Computed values

r2SCAN meta-GGA gives an In atom (bonded to 5 O; to 4 O without the defect; 2.20 Å from the defect) at an O vacancy (charge +2; the missing O was bonded to 3 In and 1 Zn; nearest metals In at 2.2 Å, In at 2.4 Å, Zn at 2.5 Å, In at 2.5 Å and Zn at 3.1 Å) in amorphous InGaZnO4 (remark: such values missed their lab check, which had only other elements; a learned potential made the glass) a ¹¹⁵In NMR quadrupolar coupling parameter C_Q of 253 MHz and an asymmetry parameter of the nuclear quadrupole interaction of 0.74.